r2SCAN predicts that P substituting for As in BaNi2As2O8 (R-3) (1 in 8) has a theoretical maximum bandgap in the neighbourhood of the Fermi energy of 2.725 eV and a theoretical electronic gap between occupied and empty levels of 2.725 eV. r2SCAN gives the Al_{Cd} defect (site 2 of 2) in monoclinic Zn₃Cd₂Te₅ (Cm, monoclinic) (1 in every 6 substituted) a theoretical maximum bandgap in the neighbourhood of the Fermi energy of 1.424 eV and a theoretical electronic gap between occupied and empty levels of 0.000 eV. Experiment gives Cd0.4Zn0.6Te (alloy, zincblende, F-43m) an optical gap of 1.7 eV (film, direct, thermally evaporated, annealed at 400 C in Ar, UV-VIS-NIR spectroscopy).